compound, system, method, remark, harmonic Gibbs free energy of adsorption at 10 Pa and 200 °C [eV], harmonic Gibbs free energy of adsorption at 10 Pa and 300 °C [eV], harmonic Gibbs free energy of adsorption at 10 Pa and 400 °C [eV]
atomic F adsorbed on Si/Ti-terminated C54-TiSi2(131) (axes a < b < c), -, r2SCAN+rVV10//rev-vdW-DF2, the same calculation in rev-vdW-DF2 missed its lab check on binding energies, -4.74, -4.54, -4.34
c-C(CH2CH3)CH2CH2CH2CH2CH/Mo(321), -, optB88-vdW//rev-vdW-DF2, the same calculation in rev-vdW-DF2 missed its lab check on binding energies, -0.55, -0.25, 0.04
W(110) with adsorbed Al(CH3)F2, -, r2SCAN+rVV10//rev-vdW-DF2, "the same calculation in rev-vdW-DF2 missed its lab check on binding energies; some starts fell apart, so it may be short-lived", -0.92, -0.66, -0.40
IrCp(CO)2 adsorbed on Al/Ir-terminated IrAl(110), -, RPBE//rev-vdW-DF2, the same calculation in rev-vdW-DF2 missed its lab check on binding energies, 0.24, 0.54, 0.84
MeCpH adsorbed on Ru(0001), MeCpH: 1-methylcyclopentadiene, optB88-vdW//rev-vdW-DF2, the same calculation in rev-vdW-DF2 missed its lab check on binding energies, -0.87, -0.58, -0.30
Rh(acac)3 adsorbed on the Rh(211) surface, acac: acetylacetonate, optB88-vdW//rev-vdW-DF2, the same calculation in rev-vdW-DF2 missed its lab check on binding energies, -1.35, -1.00, -0.65
SiF4 adsorbed on the Si-terminated (112) surface of tetragonal MoSi2, -, r2SCAN+rVV10//rev-vdW-DF2, the same calculation in rev-vdW-DF2 missed its lab check on binding energies, 0.81, 1.02, 1.22
AlBr3 adsorbed on the Al-terminated Al3Ti(110) surface, -, optB88-vdW//rev-vdW-DF2, the same calculation in rev-vdW-DF2 missed its lab check on binding energies, -0.88, -0.63, -0.37